| Formula | Symmetry | Case | Theory | Remark | Result |
|---|---|---|---|---|---|
| Cs₂SrF₄ | I4/mmm, #139 | under biaxial strain of -1% in the (001) plane | DFT-HSE06 | - | calculated minimum direct band gap 7.710 eV; strain energy per atom 1.048 meV atom⁻¹; mean in-plane stress σ_∥ (positive = tensile) -0.701 GPa |
| SrRhAl₄Si₂ | P4/mmm, #123 | - | DFT (LDA) | - | mean atomic volume 17.7 Å3/atom |
| Al5PAsSb3 | Imm2 | - | DFT-PBEsol | - | directional harmonic mean hole mass ⟨1/m_h*⟩⁻¹ 0.216 m_e; G_Hill 32.77 GPa; E_VRH 83.65 GPa; Poisson's ratio (Voigt–Reuss–Hill average) 0.276; Vickers hardness H_V from an empirical formula 4.949 GPa |
| Hf₂Ti₂N₃ | Imm2, #44 | - | DFT-PBEsol | - | heat of formation -1.64 eV atom⁻¹ |
| ilmenite-type CuVO₃ | R3̄, #148 | - | MACE-MPA-0 (machine-learned potential) | - | mean atomic volume 10.5 Å3/atom |
| Mg₅SeTe₄ | I4̄m2, #119 | under biaxial strain of -2% in the (001) plane | DFT-PBEsol | - | mean atomic volume 31.4 Å3/atom |
| TiRuAl₅ | P4/mmm, #123 | - | DFT-r2SCAN | - | basal-plane ρ_e-ph at room temperature 16.01 uOhm cm; phonon-induced electrical resistivity in the c direction at room temperature 14.55 uOhm cm; electron-phonon coupling constant λ 0.304; mean free path of electrons at room temperature 9.018 nm |
| YNiCuZn | R3m | - | BEEF-vdW | - | heat of formation -0.33 eV atom⁻¹ |
| Ag₂CdGeSe₂Te₂ | C2, #5 | - | DFT-HSE06 | - | calculated electronic band gap 0.73 eV |
| NaCdP | P6₃/mmc, #194 | - | PET-OMat-S (machine-learned potential) | - | stiffness matrix element C44 11.00 GPa; Poisson's ratio (Voigt–Reuss–Hill average) 0.278; longitudinal acoustic velocity (polycrystalline average) 3.609 km s⁻¹; aggregate shear-wave velocity V_S 2.000 km s⁻¹; Debye characteristic temperature from elastic data 230.2 K |
| Sc₂SbSe | P4/mmm, #123 | - | HSEsol | - | density of states within about 0.2 eV of the Fermi energy 0.367 states/eV per atom; mean Fermi speed 6.734 10⁵ m/s |
| Al₃P₂As | Pmn2₁, #31 | - | DFT-PBEsol | doubtful | direction-averaged optical dielectric constant 8.738; mean long-wavelength refractive index 2.956 |
| Al₂BN₂P | Imm2, #44 | - | DFT-PBEsol | - | bulk modulus K 182 GPa |
| CaScTiPt₂ | I4̄m2, #119 | - | DFT-PBEsol | - | mean atomic volume 20.7 Å3/atom |
| Ag₂Hg₄B₂Se₃S₅ | P1, #1 | - | DFT-PBEsol | - | heat of formation -0.21 eV atom⁻¹ |
| Pd4Ni | Fmmm | - | DFT-HSE06 | - | calculated electronic band gap 0.00 eV |